ordered In0.2Al0.8As0.4Sb0.6 [Cm, monoclinic] was studied in r2SCAN, where its photon energy at which the absorption coefficient reaches 10 μm⁻¹ equals 2.328 eV, its reflectance R at λ = 589 nm equals 34.58 %, its refractive index at a wavelength of 589 nm equals 3.835, its extinction coefficient κ (λ = 589 nm) equals 0.271, its refractive index at a wavelength of 193 nm equals 0.993 and its extinction coefficient κ (λ = 193 nm) equals 2.384.
Within SG4, Cu2ZnZrSe4 [I-42m] is found to have a photon energy at which the absorption coefficient reaches 10 μm⁻¹ of 1.750 eV, a reflectance R at λ = 589 nm of 43.41 %, a refractive index at a wavelength of 589 nm of 4.286, an extinction coefficient κ (λ = 589 nm) of 1.534, a refractive index at a wavelength of 193 nm of 1.990 and an extinction coefficient κ (λ = 193 nm) of 1.652.